a Si-centred dangling bond with C₃ back-bonds near the nitrogen-incorporated SiO2/4H-SiC polar-face interfaces (0.7 Å into the 4H-SiC from interface 1, the Si face, (0001), of 4H-SiC against nitrided SiO2, total charge 0, reaction: Si-H + NH3 → Si-NH2 + H2) was studied in r2SCAN (remark: one path at one site in one model; an end point may not be fully relaxed; not checked against measurements), where its forward barrier equals 0.55 eV, its reverse barrier equals 0.20 eV and its reaction energy (final less initial state) equals 0.35 eV. A Zn atom (neighbours O at 1.90, 1.90 and 2.00 Å; H at 1.63 Å; nearest metal Zn at 2.82 Å; 1.63 Å from the defect) at interstitial H (charge -1; as H on metal; nearest metals Zn at 1.6 Å, Zn at 1.7 Å, Zn at 2.8 Å, Zn at 2.8 Å and Ga at 2.9 Å) in amorphous indium gallium zinc oxide with an atomic ratio of In:Ga:Zn = 1:3:6 was studied in LAK ΔSCF on r²SCAN geometries (remark: not checked against measurements; a learned potential made the glass; usually not the lowest form at this charge; includes a lasting rearrangement of the glass; without the cell's charged background, about 0.2 eV higher per unit of positive charge), where its core-level Zn 2p binding-energy shift (relative to its element's mean in the defect-free film) equals -0.39 eV. oxygen at an interstitial site near the junction of orthorhombic-phase Hf0.5Zr0.5O2(100) and amorphous Al2O3 (4.4 Å from interface 1 in a-Al2O3, bonded to 3 Al for q = 0 and to 3 Al for q = -2) was studied in TASK (remark: one site in one model; the defect moves or rebonds away from this site; not converged with the cell's size; a charge may be bound only by the small cell; its depth differs with its charge; the same calculation in HSE06 missed its lab check), where its effective correlation energy U (charge -1) equals -0.57 eV. The recoil ejection of InBr from the surface of reconstructed OH-terminated amorphous InGaZnO4 after substitution of OH by Br at an areal density of 6.9 nm⁻² (8.896 eV kick of the InBr group as a whole away from the surface along its normal, attached through 3 In-O and 2 In-Br bonds, In 1.83 Å below the topmost atom, 1.16 nm² cell at 0 K, one trajectory, fragment = kicked atoms with any co-departing ligands, minus dropped ones) was studied in r²SCAN molecular dynamics (remark: a learned potential made the glass), where its rise of the departing fragment (at 197.04 fs) equals 3.52 Å, its rise of the departing fragment (at 248.04 fs) equals 4.03 Å, its rise of the departing fragment (at 305.03 fs) equals 4.52 Å, its rise of the departing fragment (at 374.03 fs) equals 5.02 Å and its rise of the departing fragment (at 437.03 fs) equals 5.52 Å. Ir_Ag at the (111) CTB in Ag [Fm-3m] was studied in r²SCAN (VASP), where its Bader charge of Ir (on the site nearest the fault plane) equals -0.5 e, its shortest Ir-Ag distance (on the site nearest the fault plane) equals 2.869 Å, its displacement of Ir off its site (on the site nearest the fault plane) equals 0.00 Å, its Bader charge of Ir (far from the fault) equals -0.5 e, its shortest Ir-Ag distance (far from the fault) equals 2.863 Å and its displacement of Ir off its site (far from the fault) equals 0.00 Å. The band of the Al-O stretch of OH bonded to two Al (one mode per cell) at the reacting site before the step O-HfCl3* + H2O → O-HfCl2(OH)* + HCl (earlier: HfCl4 binds at O-H and loses Cl as HCl) on hydroxyl-terminated α-Al2O3(0001) (15.3 μ-OH/nm²) (in-plane cell area of 1.4 nm²) was studied in rev-vdW-DF2 (remark: not checked against measurements; less sure, as it couples to atoms that were held), where its infrared intensity (per cell, field normal to the surface) equals 4.9 km/mol. Within HSE06, diffusion of interstitial Al in zircon-type HfSiO4 (path: the lowest for long-range travel, charge +1) (remark: a rival form or path lies close; not checked against measurements) is found to have a lowest principal value of the saddle's elastic dipole less the ground state's orientation average (positive if it expands the crystal) of -14.9 eV, a middle principal value of the saddle's elastic dipole less the ground state's orientation average (positive if it expands the crystal) of -2.1 eV and a highest principal value of the saddle's elastic dipole less the ground state's orientation average (positive if it expands the crystal) of 8.2 eV. the fcc Rh Σ9 (114)[1-10] symmetrical tilt grain boundary containing N (solute concentration per unit boundary area: 0.82 nm⁻²) was studied in r2SCAN (remark: this method missed its lab check), where its segregation energy from its most stable site in bulk Rh (negative if bound) (most stable site) equals -1.25 eV. The point defect Pd_{Ga} in beta-Ga2O3 [C2/m] (charge 0, spin 1/2, on the Ga site with 6 O at a mean 2.00 Å, about C1 symmetry, nucleus: O with 2 Ga at 1.83 to 1.84 Å and 1 Pd at 2.00 Å, 2.0 Å from the atom with the most spin) was studied in DD-PBE0 on HSE06 geometries, where its isotropic ¹⁷O hyperfine coupling a equals -13.1 MHz, its axial ¹⁷O hyperfine coupling b (A∥ = a + 2b) equals -1.73 MHz, its quadrupole coupling eQVzz/h of ¹⁷O equals 8.18 MHz and its net spin on the atom (in its Voronoi cell) equals 0.005 electrons. Within LAK on r²SCAN geometries, a Zn atom (bonded to 4 O at 1.90 to 2.20 Å) in Ga-Zn-O in the amorphous phase (Ga:Zn at. ratio 1:2) (pristine structure from quench run 3) (remark: such values missed their lab check; a learned potential made the glass) is found to have a quadrupole coupling C_Q of ⁶⁷Zn of 21.7 MHz. Mg at the Ru(0001)/N-terminated WC-type TaN(0001) coincidence interface (solute coverage 1 atom per 1.01 nm², 16:13 coincidence cell, 13.9° rotation, TaN strained 2.2% and 2.2%) was studied in PBEsol (remark: the same calculation in r2SCAN missed its lab check; an idealized interface, with no sites tried inside the TaN; the fracture surfaces are metastable), where its Rice-Wang change in the work of separation per solute atom (negative if embrittling) (solute on the TaN fracture surface) equals -0.78 eV. Within PBEsol ΔSCF on r²SCAN+rVV10 geometries, a Cl atom (bonded to Hf, and to Si of the surface; one of 2 alike) of intact adsorbed HfCl4 on clean 4H-SiC(11-20) surface (adsorption density 0.93 nm⁻²) (remark: its lab check passed, but had no case like this) is found to have a core-level Cl 2p3/2 binding energy (from the vacuum level of the adsorbate-free surface, calibrated to one measured line) of 205.25 eV. Within r²SCAN ΔSCF on HSE06 geometries, an O atom (bonded to 2 Si at 1.64 to 1.65 Å with an angle of 157°; 3.5 Å from the defect's centre; 1.8 Å into the amorphous SiO2 from the interface) at a Ge dangling bond (backed by two Ge and one Si) (charge 0; spin moment 1 μB; 0.5 Å into the Si0.25Ge0.75 from the interface) in a stack of SiO2/relaxed Si0.25Ge0.75(001) (remark: atoms' shifts narrowly missed their lab check; one small model of the interface; the alloy is an ordered stand-in; the mean of any spin-split line) is found to have a core-level O 1s binding-energy shift (relative to the same atom without the defect) of -0.05 eV. An O atom (bonded to 4 In; 2.74 Å from the defect) at an O vacancy with one H 3.5 Å away (charge -1; as H on metal; the missing O was bonded to 2 In and 1 Ga; the metals nearest to the vacant site are In at 1.7 Å, In at 1.8 Å, In at 2.1 Å, In at 3.0 Å and In at 3.6 Å) in amorphous indium gallium zinc oxide with an atomic ratio of In:Ga:Zn = 4:1:1 was studied in LAK on r²SCAN geometries (remark: such values missed their lab check; a learned potential made the glass; it may ionize in a larger cell; metals trap two of the electrons, and in HSE06 such forms are almost never as stable as charge +1), where its quadrupole coupling C_Q of ¹⁷O equals 3.03 MHz. A surface Ru atom (bonded to 9 Ru, and to O and C of the adsorbate; level with the adsorbate-free surface's top heavy atom; one of 2 alike) beside the adsorbed product of the step W(CO)6 → W(CO)5* + CO* on bare Ru(0001) (coverage 0.99 per nm²) was studied in RPBE ΔSCF on r²SCAN+rVV10 geometries (remark: its lab check passed, but had no case like this; the product may have lower forms), where its core-level Ru 3d5/2 binding energy (from the Fermi level, calibrated to one measured line) equals 279.86 eV and its core-level Ru 3d5/2 binding-energy shift (relative to the substrate's own line) equals -0.13 eV. the gas-phase dissociative electron attachment e⁻ + NbF5(NHMe2) → NbF4(NHMe2) + F⁻ was studied in ωB97M-V//ωB97X-D3(BJ) (remark: not checked against measurements), where its thermochemical threshold energy at 0 K equals 2.03 eV.